{"formula": "CoKCsCl₄", "sg": "P2₁/m", "xc": "DFT-HSE06", "calculated band gap [eV]": 4.66}
{"formula": "ScTiGe", "sg": "I4/mmm", "xc": "DFT-r2SCAN", "Sc-3d N(EF) per eV per Sc atom": 0.68, "Ti-3d N(EF) per eV per Ti atom": 0.67, "Ge-4s N(EF) per eV per Ge atom": 0.004, "Ge-4p N(EF) per eV per Ge atom": 0.10}
{"formula": "Ga₃Ni₁₂Nb", "sg": "P4/mmm", "xc": "DFT-r2SCAN", "closest Ni–Ga contact distance [angstrom]": 2.48, "Ni–Ni nearest-neighbor distance [angstrom]": 2.50, "closest Nb–Ni contact distance [angstrom]": 2.53}
{"formula": "GaCsHP₃O₁₀", "sg": "Pca2₁", "xc": "DFT-r2SCAN", "magnitude of the Ga quadrupole coupling constant [MHz]": 7.60, "highest nuclear quadrupole resonance frequency of gallium [MHz]": 4.00, "main component Vzz of the EFG tensor at H [×10²¹ V/m²]": 1.40, "asymmetry parameter η of the H EFG tensor": 0.23, "magnitude of the H quadrupole coupling constant [MHz]": 0.097, "highest nuclear quadrupole resonance frequency of hydrogen [MHz]": 0.078}
{"formula": "Li4MgBr6", "sg": "Cc", "xc": "r2SCAN+rVV10", "main component Vzz of the EFG tensor at Mg [×10²¹ V/m²]": 0.69, "asymmetry parameter η of the Mg EFG tensor": 0.19, "magnitude of the Mg quadrupole coupling constant [MHz]": 3.30, "highest nuclear quadrupole resonance frequency of magnesium [MHz]": 0.982}
{"formula": "OsVTa₆", "sg": "I4/mmm", "case": "recoil-free γ-ray resonance absorption by osmium-189", "xc": "DFT-r2SCAN", "δ(Os) relative to the ¹⁸⁹Ir source [mm/s]": -1.27}
{"formula": "NbRhCa₂O₆", "sg": "P2₁/c", "xc": "DFT-r2SCAN", "elastic shear modulus [GPa]": 88.1, "Young's modulus (Y) [GPa]": 228, "ν": 0.30, "mass per unit volume [g/cc]": 5.28, "bulk modulus under hydrostatic loading [GPa]": 185, "Ranganathan–Ostoja-Starzewski anisotropy index": 0.61}
{"formula": "Y3Ag3HfSe8", "sg": "R-3m", "xc": "r2SCAN+rVV10", "mean Ag Bader volume [Å³]": 19.4, "mean Y Bader volume [Å³]": 15.1, "mean Hf Bader volume [Å³]": 13.4, "mean Se Bader volume [Å³]": 31.8}
{"formula": "Pb₄BiO₈P", "sg": "P-1", "xc": "r2SCAN+rVV10", "per-atom electron population of the occupied Pb(6s) states": 1.7, "occupied Pb 6s band center relative to the valence band maximum [eV]": -5.61, "per-atom electron population of the occupied Pb(6p) states": 1.1, "occupied Pb 6p band center relative to the valence band maximum [eV]": -2.76, "per-atom electron population of the occupied Bi(6s) states": 1.7, "occupied Bi 6s band center relative to the valence band maximum [eV]": -8.31}
{"formula": "Fe₃Zr₃N", "sg": "Fd-3m", "xc": "r2SCAN with spin–orbit coupling", "spin-only magnetisation [T]": 0.61}
{"formula": "BaSeHI", "sg": "C2/m", "xc": "r2SCAN+rVV10", "ΔEf [eV atom⁻¹]": -1.36}
{"formula": "GaZn₅Ti₄", "sg": "C2/m", "xc": "DFT-r2SCAN", "closest Ti–Ga contact distance [angstrom]": 2.73, "closest Ti–Zn contact distance [angstrom]": 2.73, "Zn–Zn nearest-neighbor distance [angstrom]": 2.73}
{"formula": "In₃RhLa", "sg": "Pnma", "xc": "DFT-r2SCAN", "per-atom electron population of the occupied La(5d) states": 2.1, "La 5d-band center vs. EF (occupied states) [eV]": -2.08, "per-atom electron population of the occupied La(4f) states": 0.2, "La 4f-band center vs. EF (occupied states) [eV]": -1.28, "per-atom electron population of the occupied Rh(4d) states": 8.4, "Rh 4d-band center vs. EF (occupied states) [eV]": -2.29}
{"formula": "RhSi₃P₃", "sg": "P1", "xc": "DFT-HSE06", "calculated minimum direct band gap [eV]": 1.50, "calculated fundamental gap including spin–orbit effects [eV]": 1.28}
{"formula": "KLiInBr3", "sg": "P21/m", "xc": "r2SCAN+rVV10", "energy separation between the two highest valence bands [eV]": 0.33}
{"formula": "Pd₄SiP", "sg": "Pnma", "xc": "DFT-r2SCAN", "real relative permittivity (n² − k²) at 633 nm": 0.96, "imaginary part of the relative permittivity at 633 nm": 19}
{"formula": "CsRbIn2Br8", "sg": "I-4", "xc": "r2SCAN+rVV10 shifted to the HSE06 gap", "direct absorption edge (α = 1 μm⁻¹) [eV]": 4.15, "calculated E_onset − Eg [eV]": 0.04, "direct absorption edge (α = 10 μm⁻¹) [eV]": 4.62, "direct contribution to the absorption coefficient at 589 nm [per μm]": 0.00, "η_max of an ideal 0.5 μm thick solar cell (direct transitions only) [%]": 0.0}
{"formula": "VHfCa₂O₆", "sg": "P2₁/c", "xc": "r2SCAN+U", "bulk elastic modulus [GPa]": 181}
{"formula": "Sn₅Se₄S", "sg": "I4/mmm", "xc": "r2SCAN+rVV10", "S 3p-band center vs. EF (occupied states) [eV]": -3.82}
{"formula": "MnNiZnTe₃", "sg": "P2₁/m", "xc": "r2SCAN+rVV10", "magnetization [T]": 0.27, "P(EF) [%]": 44}
{"formula": "CaHg4F12", "sg": "I4/mmm", "xc": "DFT-r2SCAN", "hyperbolic bandwidth [eV]": 0.26, "interband ε2 averaged over 800–2500 nm": 1.7}
{"formula": "Sr12Ag5In", "sg": "Immm", "xc": "DFT-r2SCAN", "average Sr Bader charge [e]": 0.97, "average Ag Bader charge [e]": -1.76, "average In Bader charge [e]": -2.82}
{"formula": "SrInBr2Cl", "sg": "P21/m", "xc": "r2SCAN+rVV10", "effective mass of electrons [m0]": 1.20}
{"formula": "Al₉Ni₂La", "sg": "P6/mmm", "xc": "DFT-r2SCAN", "La-5d N(EF) per eV per La atom": 1.24, "La-4f N(EF) per eV per La atom": 0.19, "Ni-3d N(EF) per eV per Ni atom": 0.35, "Al-3p N(EF) per eV per Al atom": 0.19}